[MACE-MPA-0 (machine-learned potential)] Cu3Al2 [#12], (001) slab, 4.3 Å film: surface energy σ = 1.4 J/m2
[SevenNet-l3i5 (machine-learned potential)] PdTeSe [#156], (11-20) slab, 4.0 Å film: surface energy σ = 0.2 J/m2